Computed values

## Ni2GeO4 [Fd-3m], Rh substituting for Ni, 1 in 8
DFT (PBEsol) results
substitution energy: 1.29 eV

## zirconium trisulphide [P2_1/m, #11], Cu substituting for S (CuS) (site 1 of 3), on 1 of 24 sublattice sites
r2SCAN+D3(BJ) results
substitution energy: 1.48 eV

## BaSb2P [C2/m], Rb substituting for Ba, 1 in 8
DFT (PBEsol) results
substitution energy: 1.75 eV

## ZrCuGe [Pnma], Hf substituting for Zr, 1 in 8
hybrid DFT (HSE06) results
substitution energy: 0.34 eV

## MgCu2 [P63/mmc], Ag substituting for Mg, 1 in 12
SevenNet-l3i5 (machine-learned potential) results
substitution energy: 0.37 eV

## CsLa2CuSe4 [Cmcm, #63], P substituting for Se (PSe) (next to 1 Cu), on 1 of 16 sublattice sites
DFT (PBEsol) results
substitution energy: 2.25 eV

## Hf2PtSe3Te3, Br substituting for Se (BrSe) (site 2 of 3) in a sheet, on 1 of 9 sublattice sites
hybrid DFT (HSE06) results
remark: doubtful: it includes the strain energy of another functional's geometry
substitution energy: -0.19 eV

## InGa3N2As2 [Cmm2, #35], O substituting for N (ON), on 1 of 8 sublattice sites
DFT (LDA) results
remark: doubtful: it includes the strain energy of another functional's geometry
substitution energy: -2.45 eV

## Ca6Ge2O [P21/c], F substituting for O, 1 in 4
hybrid DFT (HSE06) results
substitution energy: 1.06 eV

## diplatinum silicide [P31m, #157], Cr substituting for Si (CrSi) (site 1 of 2), on 1 of 9 sublattice sites
DFT (r2SCAN) results
remark: doubtful
substitution energy: 2.37 eV

## A15 Nb3Sn [Pm-3n], V substituting for Sn, 1 in 8
rev-vdW-DF2 results
remark: doubtful: it includes the strain energy of another functional's geometry
substitution energy: 0.01 eV

## Pt2Al3 [P-3m1, #164], Sc substituting for Pt (ScPt), on 1 of 18 sublattice sites
AM05 results
remark: doubtful: it includes the strain energy of another functional's geometry
substitution energy: 3.75 eV

## geikielite (MgTiO3) [R-3], Na substituting for Ti, 1 in 8
hybrid DFT (HSE06) results
substitution energy: 11.73 eV

## α-lithium iridate, Rh substituting for Ir (RhIr), on 1 of 6 sublattice sites
DFT (r2SCAN) results
remark: doubtful
substitution energy: -0.21 eV

## Mn3Ir5 [Cmmm, #65], Cu substituting for Mn (CuMn) (next to 10 Ir and 2 Mn), on 1 of 12 sublattice sites
DFT (PBEsol) results
remark: doubtful: the cells may be in different spin or electronic states, so their differences needn't come from the stated change
substitution energy: 2.25 eV

## Sn5Ge3O8 [Pmm2], Sb substituting for Sn (site 4 of 5), 1 in 10
PET-OMat-S (machine-learned potential) results
remark: doubtful: it includes the strain energy of another functional's geometry
substitution energy: 1.05 eV

## CaPtIn5 [P4/mmm, #123], Ge substituting for In (GeIn) (11-fold site), on 1 of 20 sublattice sites
rev-vdW-DF2 results
remark: doubtful: it includes the strain energy of another functional's geometry
substitution energy: 0.37 eV

## Pt9CuZn2 [P4/mmm, #123], Ga substituting for Zn (GaZn), on 1 of 8 sublattice sites
PET-MAD-S 1.6 (machine-learned potential) results
substitution energy: -0.32 eV

## InGa2B2P5 [R3m, #160], Ge substituting for P (GeP) (site 5 of 5), on 1 of 15 sublattice sites
PET-OMAD-S (machine-learned potential) results
substitution energy: 1.11 eV

## ordered In0.25Ga0.75N [P3m1, #156], Cd substituting for Ga (CdGa) (site 3 of 6), on 1 of 18 sublattice sites
hybrid DFT (HSE06) results
substitution energy: 4.13 eV

## Pd3As [P1, #1], Pb substituting for As (PbAs), on 1 of 8 sublattice sites
DFT (PBEsol) results
substitution energy: 1.18 eV

## B4P2AsSb [Pmm2], Ga substituting for B (next to 2 P and 2 Sb), 1 in 16
DFT (r2SCAN) results
substitution energy: 1.22 eV

## Y8GeP3Se4 [R-3m], S substituting for P, 1 in 6
hybrid DFT (HSE06) results
remark: doubtful: it includes the strain energy of another functional's geometry
substitution energy: -0.49 eV

## Pd5Zn6 [C2/m, #12], Pt substituting for Pd (PtPd) (site 3 of 3), on 1 of 15 sublattice sites
DFT (r2SCAN) results
substitution energy: -0.12 eV